First-principles data

According to optB88-vdW, a neutral tin-on-rhodium antisite in CaRh3Sn2 (P6mm) (36-atom supercell) has a density of electronic states g(E) within roughly 0.4 eV on either side of the Fermi level of 0.421 states/eV per atom.

According to SOGGA11, a tin-on-germanium substitution (5-fold site) in URh2Ge2 (Cmme) (sublattice concentration 1/12) (remark: not the ground state) has a density of electronic states g(E) within roughly 0.4 eV on either side of the Fermi level of 1.621 states/eV per atom, a spin polarisation near the Fermi level of 59.26 %, a cell spin magnetic moment of 10.91 μ_B and a largest on-site spin moment of 1.938 μ_B.

At the PBEsol level, a gold-on-titanium substitution in 211 MAX phase Ti2AlC (sublattice concentration 1/16) shows a density of electronic states g(E) within roughly 0.4 eV on either side of the Fermi level of 0.487 states/eV per atom.

According to WC, PdPt2Al (P4/mmm) has a density of electronic states g(E) within roughly 0.4 eV on either side of the Fermi level of 0.692 states/eV per atom.

According to HSE06, Hf2Au8Zn (Immm) has a density of electronic states g(E) within roughly 0.4 eV on either side of the Fermi level of 0.252 states/eV per atom.

According to PBEsol, the neutral copper vacancy (3-fold site) in Sr3Cu4As4 (P-3m1) (33-atom supercell) has a density of electronic states g(E) within roughly 0.4 eV on either side of the Fermi level of 0.418 states/eV per atom.

At the r2SCAN+SOC level, Y2PtSi3 (Fmmm) shows a density of electronic states g(E) within roughly 0.4 eV on either side of the Fermi level of 0.335 states/eV per atom.

At the HSEsol level, CoPt2Si3 (P21/m) shows a density of electronic states g(E) within roughly 0.4 eV on either side of the Fermi level of 0.176 states/eV per atom.

At the PBEsol level, Cd substituting for Cu in CuMoO4-III (P-1) (1 in 4) (remark: not the ground state) shows a density of electronic states g(E) within roughly 0.4 eV on either side of the Fermi level of 0.148 states/eV per atom, a spin polarisation near the Fermi level of -7.90 %, a cell spin magnetic moment of 2.954 μ_B and a largest on-site spin moment of 0.589 μ_B.

According to LDA, Ti2V2AlN3 (P6_3/mmc) has a density of electronic states g(E) within roughly 0.4 eV on either side of the Fermi level of 0.543 states/eV per atom.

According to LDA, the neutral arsenic vacancy (site 2 of 2) in Al4NAs3 (C2) (48-atom supercell) has a density of electronic states g(E) within roughly 0.4 eV on either side of the Fermi level of 0.164 states/eV per atom.

At the PBEsol level, a germanium-on-tin substitution in Mg3RuPd2Sn3 (P-62m) (sublattice concentration 1/9) shows a density of electronic states g(E) within roughly 0.4 eV on either side of the Fermi level of 0.423 states/eV per atom.

According to optB88-vdW, TiPd2 (I4/mmm) has a density of electronic states g(E) within roughly 0.4 eV on either side of the Fermi level of 0.640 states/eV per atom.

At the r²SCAN level, MoPt2Si3 (Pmc2_1) shows a density of electronic states g(E) within roughly 0.4 eV on either side of the Fermi level of 0.197 states/eV per atom.

At the r2SCAN+SOC level, Si5C (P2/m) shows a density of electronic states g(E) within roughly 0.4 eV on either side of the Fermi level of 0.084 states/eV per atom.

At the LDA level, neutral interstitial lanthanum in LaPtSb (P6_3mc) (24-atom supercell) shows a density of electronic states g(E) within roughly 0.4 eV on either side of the Fermi level of 0.467 states/eV per atom.

According to HSE06, a vanadium-on-niobium substitution in Nb4O5 (P4_2/nmc) (sublattice concentration 1/16) has a density of electronic states g(E) within roughly 0.4 eV on either side of the Fermi level of 0.176 states/eV per atom.

At the vdW-DF-cx level, Hf3CrAl3Ge2 (P31m) shows a density of electronic states g(E) within roughly 0.4 eV on either side of the Fermi level of 0.521 states/eV per atom.

At the r²SCAN level, a bismuth-on-niobium substitution (7-fold site) in Nb5Se4 (I4/m) (sublattice concentration 1/15) shows a density of electronic states g(E) within roughly 0.4 eV on either side of the Fermi level of 0.520 states/eV per atom.

According to r²SCAN, a hafnium-on-lanthanum substitution (next to 3 Pt) in La8IrPt5 (I-4) (6.25% Hf doping) has a density of electronic states g(E) within roughly 0.4 eV on either side of the Fermi level of 0.785 states/eV per atom.

At the HSE06 level, Cd substituting for In in Y2IrIn (P4/mmm) (1 in 8) shows a density of electronic states g(E) within roughly 0.4 eV on either side of the Fermi level of 0.449 states/eV per atom.

According to HSE06, a titanium-on-vanadium substitution in NbVAl6 (P4/mmm) (sublattice concentration 1/4) has a density of electronic states g(E) within roughly 0.4 eV on either side of the Fermi level of 0.185 states/eV per atom.

According to LDA, the neutral yttrium vacancy (next to 4 Zn) in Y4AgZn (P4/mmm) (24-atom supercell) has a density of electronic states g(E) within roughly 0.4 eV on either side of the Fermi level of 1.193 states/eV per atom.

According to PBEsol, ordered Ta0.125Nb0.875As0.125P0.875 (P2) has a density of electronic states g(E) within roughly 0.4 eV on either side of the Fermi level of 0.249 states/eV per atom.

According to r²SCAN, La4GaSb (C2/c) has a density of electronic states g(E) within roughly 0.4 eV on either side of the Fermi level of 1.003 states/eV per atom.

At the HSE06 level, a fluorine-on-phosphorus substitution in WC-type MoP (12.5% F doping) shows a density of electronic states g(E) within roughly 0.4 eV on either side of the Fermi level of 0.286 states/eV per atom.

At the PBEsol level, a neutral In vacancy (13-fold site) in Ag4CuIn (Cm) (36-atom cell) shows a density of electronic states g(E) within roughly 0.4 eV on either side of the Fermi level of 0.289 states/eV per atom.

At the HSE06 level, a rhenium-on-platinum substitution in A15 Cr3Pt (25% Re doping) shows a density of electronic states g(E) within roughly 0.4 eV on either side of the Fermi level of 0.698 states/eV per atom.

According to LDA, MnNi (Pmma) has a density of electronic states g(E) within roughly 0.4 eV on either side of the Fermi level of 1.489 states/eV per atom and a largest on-site spin moment of 0.000 μ_B.

According to HSE06, a neutral Cu-on-Pd antisite in PtPdCu6 (P4/mmm) (32-atom cell) has a density of electronic states g(E) within roughly 0.4 eV on either side of the Fermi level of 0.228 states/eV per atom.

At the HISS level, a rhodium-on-iron substitution in awaruite (Ni3Fe) (sublattice concentration 1/8) shows a density of electronic states g(E) within roughly 0.4 eV on either side of the Fermi level of 0.218 states/eV per atom, a spin polarisation near the Fermi level of -24.51 %, a cell spin magnetic moment of 39.77 μ_B and a largest on-site spin moment of 3.450 μ_B.

At the r²SCAN level, neutral interstitial tungsten in WAs2 (C2/m) (36-atom supercell) shows a density of electronic states g(E) within roughly 0.4 eV on either side of the Fermi level of 0.392 states/eV per atom.